DFT results

Formula; Space group; Method; Calculated direct band gap [eV]
rhombohedral Ga19Sb15P4; R3; DFT-HSE06; 1.01